Calculated properties

Calculations on monoclinic CuZn2O3 (#9) with r2SCAN yield an energy of formation of -1.22 eV/atom.

Calculations on K4AgCuGeF12 (I41md) with r2SCAN+U yield a shear modulus of 15 GPa and a Young's modulus of 39 GPa.

With derived from r2SCAN and from AFQMC on cohesion (with the RPA's size correction), we obtain for monoclinic GaAlO3 (#12) a cohesive energy by AFQMC per volume of 0.579 eV/Å³.

Calculations on GeMo2N4 (Pc) with r2SCAN yield a density of 6.75 g/cm³, an energy above competing phases of 6 meV/atom, a cohesive energy of 5.32 eV/atom and a states at Fermi level of 0.01 per eV per atom.

With r2SCAN, we obtain for hexagonal WRe3C4 (#187) a bulk modulus of 428 GPa.

With r2SCAN, we obtain for MgSc2O4 (Pnma) a volume of 10.9 Å³/atom.

With r2SCAN, we obtain for triclinic Ba3ZnTiN4 (#2) (spin-restricted) an energy of formation of -0.98 eV/atom.

Calculations on orthorhombic HgTa2O6 (#60) with r2SCAN yield a net moment of 0.00 μB/atom.

With r2SCAN, we obtain for triclinic Ca3TiOS4 (#1) an energy of formation of -2.38 eV/atom.

Calculations on tetragonal RbTc4O8 (#87) with r2SCAN yield a largest atomic moment of 1.46 μB, a magnetisation of 0.00 T, a size of the spin polarisation at Fermi level of 0.00 % and a lead of parallel spins over the best other order of -138 meV per magnetic atom.

Calculations on the (100) surface of CuAl (P213) with PBEsol yield a work function of 4.37 eV.

Calculations on monoclinic Ti6Ge (#11) with r2SCAN yield a net moment of 0.00 μB/atom.

With r2SCAN, we obtain for orthorhombic CoP2 (cobalt diphosphide) (#61) an energy of formation of -0.49 eV/atom.

Calculations on monoclinic Li3MnAl3O7 (#4) with r2SCAN+U yield a shear modulus of 54 GPa and a Young's modulus of 137 GPa.

Calculations on rhombohedral NiSc2SbO6 (#148) with r2SCAN+U+rVV10 yield an energy of formation of -2.64 eV/atom.

Calculations on monoclinic Bi2PoTe2 (#11) with r2SCAN+rVV10 yield an energy of formation of -0.24 eV/atom.

With G₀W₀@r2SCAN, we obtain for trigonal Ag2ReCl6 (silver hexachlororhenate) (#162) (start: r²SCAN) a band gap by G0W0 from r2SCAN of 2.48 eV, a least direct gap within one spin by G0W0 from r2SCAN of 2.65 eV, a splitting of the conduction edge between the spins by G0W0 from r2SCAN of 0.00 eV and a splitting of the valence edge between the spins by G0W0 from r2SCAN of 0.00 eV.

With r2SCAN+rVV10, we obtain for tetragonal Th3IrO4H5 (#123) (spin-restricted) a computed band gap of 0.00 eV.

With r2SCAN+rVV10, we obtain for monoclinic Ru3Se5F2 (#4) (remark: the magnetic order is undecided) a net moment of 0.00 μB/atom.

With the relaxation of a second structure type (r2SCAN), we obtain for wurtzite silver(I) bromide (#186) a computed change of the functional's gap to the rock-salt form of -0.27 eV and a change of volume to the rock-salt form of -20.5 %.

With r2SCAN+rVV10, we obtain for BeGe2P2 (I-4m2) a computed band gap of 0.65 eV.

With r2SCAN+rVV10, we obtain for monoclinic GeS2 (germanium(IV) sulfide) (#9) a density of 3.07 g/cm³ and a cohesive energy of 3.60 eV/atom. Experimentally, GeS2 (orthorhombic, Fdd2) has a density of 3.01 g/cm³. Experimentally, GeS2 (phase not stated) has a cohesive energy of 3.63 eV per atom (heats of formation).

With r2SCAN+rVV10, we obtain for BiAl2Se5 (P21/c) a net moment of 0.00 μB/atom.

With r2SCAN, we obtain for orthorhombic FeTaO4 (iron(III) tantalate) (#29) an energy of formation of -2.49 eV/atom.